Computed values

Formula	Case	Theory	Remark	(0/-1) charge transition level above the VBM of orthorhombic HfO$_2$ [eV]	(0/-1) charge transition level relative to the o-HfO$_2$ CBM, measured downward [eV]	Defect level (0/-1) above E$_V$ of a-SiO$_2$ [eV]	E$_{CBM}$(a-SiO$_2$) − ε(0/-1) [eV]
H atom in an interstitial position near the boundary between orthorhombic HfO$_2$(100) and amorphous SiO$_2$	depth of 2.8 Å in amorphous SiO$_2$ from interface 2, 1 O neighbor(s) in charge state +1, 1 Hf and 1 Si neighbor(s) in charge state -1	HSE06 hybrid DFT	one site in one model; a metastable level; its depth differs with its charge; this method missed its lab check	2.37	3.66	2.84	4.63